First-principles data

| compound | system | functional | remark | mean tilt of the tails from the surface normal [degrees] |
|---|---|---|---|---|
| clean AlN(10-10) surface | ordered monolayer of the thiol C6H6S (R-SH → RS* + H*, R = phenyl, H* on a surface anion), Γ = 2.59 molecules nm⁻², 2/cell | rev-vdW-DF2 | this kind of calculation missed its lab check; such tilts were far too large | 75.5 |
| clean Ni(111) single-crystal surface | ordered monolayer of the carboxylic acid C12H25NO2 (R-COOH → RCOO* + ½ H2, R = 11-aminoundecyl), Γ = 5.5 molecules nm⁻², 2/cell | rev-vdW-DF2 | this kind of calculation missed its lab check; such tilts were far too large | 22 |